gaseous SbO2(OH), name: hydroxodioxoantimony; ωB97M-V//ωB97X-D3(BJ); cation relaxation energy (E_relaxed − E_neutral geometry) -0.47 eV; energy of the relaxed anion relative to the anion at the neutral geometry -1.37 eV
gaseous MoCl4, name: molybdenum tetrachloride; ωB97M-V//ωB97X-D3(BJ); cation relaxation energy (E_relaxed − E_neutral geometry) -0.19 eV; energy of the relaxed anion relative to the anion at the neutral geometry -0.86 eV